First-principles data

According to an independent-particle absorption spectrum (r2SCAN, shifted to HSE06's gap), tetragonal Nb9VO25 (space group I-4, tetragonal) (gap: HSE06, wavelength: 589, thickness: 500) has a calculated energy of the absorption threshold above the fundamental gap of 0.58 eV, an optical constant n at 589 nm of 2.31 and an optical anisotropy Δn (589 nm) of 0.057.
At the an independent-particle absorption spectrum (r2SCAN+rVV10, shifted to G0W0's gap) level, orthorhombic Cs2Mg3Te4 (space group Ibam, orthorhombic) (gap: G0W0, wavelength: 589, thickness: 500) shows a calculated energy of the absorption threshold above the fundamental gap of 0.38 eV, an optical constant n at 589 nm of 2.15 and an optical anisotropy Δn (589 nm) of 0.002.